| Compound | Space group | Case | Method | Remark | Result |
|---|---|---|---|---|---|
| Zr–O bond cleavage in Zr(OH)F2-OZr(OH)3 (a cluster model of ZrO2) by HF2⁻ in aqueous solution | - | microsolvated by 3 extra waters, 1 mol/L etchant, metal binds the entering ligand first | ωB97M-V/SMD//B3LYP-D4 | this method missed its lab check; includes the metal's uptake of water; the metal may hold too few waters; forms with a further bridge, which can be much lower, were left out | electronic energy ΔE of the prereaction complex referenced to the free reactants -164.9 kJ mol⁻¹; electronic energy ΔE of transition state 1 (hydrogen transfer and Zr–F bond formation) referenced to the free reactants -140.6 kJ mol⁻¹; electronic energy of the first intermediate (bond intact, new non-water ligand on the metal) relative to the separated reactants -226.9 kJ mol⁻¹; electronic energy of the second transition state relative to the separated reactants (Zr-F forms, Zr-O breaks and H transfer) -180.0 kJ/mol; relative electronic energy of intermediate 2 with the bond uncleaved and a new ligand other than water at the metal center (separated reactants = 0) -250.7 kJ mol⁻¹; electronic energy change from the separated reactants to transition state 3 (Zr-O bond dissociation) -202.3 kJ mol⁻¹ |
| ZnS (zinc(II) sulfide) | F-43m | Be on Zn's site at the intrinsic stacking fault on (111), defect charge of 0 | r²SCAN | not checked against measurements | E_seg at the site nearest the fault plane, negative for binding 0.018 eV; segregation energy at the lowest-energy site near the fault (negative = bound) 0.000 eV; Δγ per 1% of sites (dilute random solution estimate) 0.3 mJ/m² |
| Al(N(CH3)2)2(hfac) adsorbed on Al/Cu-terminated η2-CuAl(001) (axes b < c < a) | - | hfac: hexafluoroacetylacetonate | rev-vdW-DF2 | - | largest C-N bond length inside the adsorbate 1.49 Å; largest Al-O bond length inside the adsorbate 2.03 Å; largest O-C bond length inside the adsorbate 1.45 Å; maximum C-C bond length within the adsorbate 1.53 Å; largest C-F bond length inside the adsorbate 1.37 Å |
| amorphous 10:1:1 indium-gallium-zinc oxide | - | In atom (bonded to 5 O; to 6 O without the defect; 2.53 Å from the defect) at an O vacancy (charge +2; the missing O was bonded to 4 In; nearest metals In at 2.3 Å, In at 2.5 Å, In at 2.5 Å, In at 3.1 Å and In at 3.6 Å) | r²SCAN | such values missed their lab check, which had only other elements; a learned potential made the glass; the sign means little, as η is near 1 | nuclear quadrupole interaction constant C_Q(¹¹⁵In) 202 MHz; asymmetry parameter η of the electric field gradient tensor 0.99 |
| SiO2 on Si(001) (model 2) | - | Si dangling bond (backed by three Si, a model of the Pb1 centre) near the interface, 1.1 Å into the Si from interface 2, total charge 0, reaction: Si• + HF → Si-F + H | RPBE + transition-state theory with a kT/h prefactor | one path at one site in one model; the released atom ends up bonded, not free; an end point may not be fully relaxed; not checked against measurements | log10 of the ZPE-corrected forward rate constant in s⁻¹ at 125 °C 1.0; log10 of the ZPE-corrected forward rate constant in s⁻¹ at 400 °C 6.1 |
| Ge | Fd-3m | ordered alloy with Sn on 1 of 16 Ge sites, neutral Ge15Sn cell of symmetry R3m | r²SCAN | - | average lattice constant a (per host unit cell) 5.742 Å |
| reaction Al(CH3)2Cl* → Al(CH3)Cl* + CH3* on Al-terminated γ-TiAl(110) precovered with 3.7 CH3CH(CH3)O per nm² | - | surface cell area 1.37 nm² | harmonic transition-state theory on rev-vdW-DF2 | this method missed its lab check on clean surfaces' barriers; the layer rearranges into a higher form than its reference, and a lower one may exist; the search may have missed a lower arrangement of the layer; any barrier to entering the layer is left out; no saddle, as the path falls straight to the products; may be too fast, as any rise to the separated fragments isn't counted | log10 of the reactive sticking coefficient at 300 °C, neglecting site blocking by the layer -5.3 |
| fluorine substituting for oxygen in amorphous indium gallium zinc oxide (In:Ga:Zn = 5:1:3) | - | O site with Ga–O = 1.85 Å and Zn–O = 1.94, 1.95 Å before defect formation | r²SCAN | a learned potential made the glass; not checked against measurements; one site in one model; a lower form exists | Fermi level, counted upwards from the conduction band minimum, at which the ion takes two electrons and parts into a neutral O vacancy and a distant ion (charge +1) 1.16 eV |
| Sc-doped GaAs (F-43m, 6.9×10²⁰ cm⁻³, 3.12% of Ga sites substituted) | - | periodically doped with neutral impurities, r2SCAN cell parameters from before doping, excluding SOC | r²SCAN | the same calculation in HSE06 missed its lab check | calculated doping-induced change in the separation of the host-like conduction and valence band edges 0.120 eV |
| AlN (aluminium nitride) | - | defect pair of Zr incorporated on the Al sublattice and Ge incorporated on the Al sublattice, charge 0, atom: Zr with 4 N at 2.01 to 2.14 Å, part of the defect | r²SCAN ΔSCF | such values missed their lab check, which had only other elements | ΔEB(Zr 3d) relative to Zr_Al (q = +1) -1.00 eV; Zr 3d initial-state CLS vs. Zr_Al (q = +1) -0.81 eV; final-state contribution to the Zr 3d core-level shift relative to Zr on the Al site in charge state +1 -0.19 eV |
| hafnon (hafnium(IV) silicate) | - | defect pair of an interstitial H atom and La incorporated on the Hf sublattice, most stable geometry for each charge state | HSE06 | not checked against measurements | relaxation volume ΔV_rel of the +2 charge state, Fermi energy at the valence band edge 20.2 Å³; charge-state +2 relaxation volume, Fermi level pinned to the conduction band edge 28.1 Å³ |
| NH2/H-terminated Si(100)-(2×1) (one of each per dimer, all NH2 on the same side of the dimer row) | - | band of the umbrella of CH3 bonded to N (3 modes per cell) at the reacting site after the step N-H* + Hf(NEtMe)4 → N-Hf(NEtMe)3* + HNEtMe, cell area 1.2 nm² | r²SCAN+rVV10 | the product may have lower forms | intensity-weighted band centre (harmonic) 1434 cm-1 |
| Al | Fm-3m | randomly placed Br atoms on Al sites, 2.9 per 100 lattice sites | r²SCAN on PBEsol geometries | many defects may have changed form on relaxing | density of states at the Fermi level 0.38 states/(eV atom) |
| rutile germanium oxide | P42/mnm | Cd incorporated on the Ge sublattice, under the most favourable growth conditions for the dopant, Δμ_Cd = -1.7 eV and Δμ_Ge = -3.25 eV relative to the elemental phases | r²SCAN with HSE06 band edges | not checked against measurements | charge-state 0 formation energy (EF at the VB maximum) 4.94 eV; charge-state -2 formation energy (EF at the VB maximum) 8.05 eV |
| reaction MoH2Cp2* → MoH2(Cp)* + (Cp)* on Mo(110) | - | - | optB88-vdW//rev-vdW-DF2 | this method puts whole depositions too far uphill; an adsorbate's ring lies on the surface, and has nearly left its metal | reaction energy with each species adsorbed separately -0.39 eV |
| α-aluminium oxide | R-3c | Ta incorporated on the Al sublattice, -3 charge state, S = 1/2, symmetry close to C1 | DD-PBE0 on HSE06 geometries | this charge is never the stable one | combined contribution of all aluminum atoms to the net spin magnetisation 0.11 electrons; combined contribution of all oxygen atoms to the net spin magnetisation 0.23 electrons; combined contribution of all tantalum atoms to the net spin magnetisation 0.66 electrons |
| α-cristobalite SiO2(101) with a surface NH2 density of 4.9 nm⁻² | - | band of the torsion of CH3 bonded to N (mixed with the Hf-N stretch of N bonded to two C and Hf; one mode per cell) at the reacting site after the step N-H* + Hf(NEtMe)4 → N-Hf(NEtMe)3* + HNEtMe, cell area 1.6 nm² | GGA-PBEsol | such values missed their lab check in r2SCAN+rVV10; one of several forms of this termination; the product may have lower forms | harmonic vibrational wavenumber ν̃ 284 cm-1 |
| (111)-oriented bixbyite In2O3 with a bare surface | - | Ti atom (in Cl3Ti; bonded to 3 Cl, and to 3 O of the surface) of reacted TiCl4 (split into Cl3Ti (on In and O) and Cl (on In)), adsorbed at a surface density of 0.56 × 10¹⁴ per cm² | r²SCAN on r²SCAN+rVV10 geometries | other products may be lower | ground-state q_Bader(Ti) 2.12 e |
| bare Ir(111) | - | surface Ir atom (bonded to 9 Ir, and to W of the adsorbate; 0.1 Å above the adsorbate-free surface's top heavy atom) beside intact adsorbed W(NtBu)2(NMe2)2, coverage 0.63 per nm² | r²SCAN ΔSCF on r²SCAN+rVV10 geometries | its lab check passed, but had no case like this | BE(Ir 4f7/2) relative to the Fermi edge with single-line experimental calibration 60.37 eV; ΔEB(Ir 4f7/2) relative to the substrate line -0.44 eV; initial-state contribution to the substrate-referenced iridium 4f7/2 binding-energy shift -0.57 eV; final-state contribution to the Ir 4f7/2 core-level shift relative to the substrate peak 0.13 eV |
| O at the coincidence interface of Cu(111) with two sheets of 2H-MoS2 | - | ground-state solute site, one solute per 1.04 nm² of interface, lattice-matched at 19:12 surface cells with a 6.6° twist, MoS2 strained by -0.2% and -0.2% | r²SCAN+rVV10 | an idealized interface, with no sites tried inside the MoS2 | shortest O-Cu distance from the solute 1.96 Å; net Bader charge of the O solute -1.07 e; Voronoi volume VV of solute O 11.6 Å³ |
| third transition state in the aqueous cleavage of the Si-Ge bond of Si(GeH3)2(OH)-GeH3 (a cluster model of SiGe) by F⁻ with NH4⁺ | - | 3 further explicit waters, etchant at 1 mol/L, its parts already together, associative path; at this point: H transfer | B3LYP-D4/C-PCM | - | length of the Si–Ge bond to the leaving group 4.150 Å; unsigned wavenumber of the imaginary mode 1171 cm-1 |
| H_fcc/Ru(0001) at θ_H = 1 | - | surface Ru atom (bonded to 3 H and 9 Ru, and to N of the adsorbate; 0.2 Å above the adsorbate-free surface's top heavy atom) beside intact adsorbed (3-aminopropyl)triethoxysilane, adsorbed at a surface density of 0.63 × 10¹⁴ per cm² | r²SCAN on r²SCAN+rVV10 geometries | at best metastable, as a reacted form is lower | ground-state q_Bader(Ru) 0.31 e; QTAIM charge of Ru in the presence of the core hole, including the hole's charge -0.01 e |
| homogeneous gas-phase silylation step MoOF4 + Si2Cl6 → MoO(SiCl3)F3 + SiCl3F | - | - | ωB97M-V//ωB97X-D3(BJ) | not checked against measurements | activation enthalpy at 298 K relative to the separated reactants on the singlet surface 145.7 kJ mol⁻¹ |
| a single Au adatom at a close-packed step of Ta(110) | - | - | RPBE | - | energy at the lower step edge relative to the terrace -0.137 eV |